First-principles data

Task: estimate the DFT-r2SCAN result for Cu4AgAu5 (P4/mmm).
Answer: Cu 3d PDOS at EF (states/eV/Cu atom) 0.10, Ag 4d PDOS at EF (states/eV/Ag atom) 0.041 and Au 5d PDOS at EF (states/eV/Au atom) 0.091

Task: estimate the DFT-r2SCAN result for the scandium rhodium boride ScRhB4 (#65).
Answer: calculated bandgap 0.00 eV

Q: What does DFT-r2SCAN give for Ca2SnO2S2 (#12)?
A: The mh* (∥ c) is 0.71 m0, the mh* along b is 2.3 m0 and the mh* normal to the bc plane is 23 m0.

Q: What does DFT-HSE06 give for CsKSnSeS2 (C2/m)?
A: The calculated bandgap is 3.04 eV.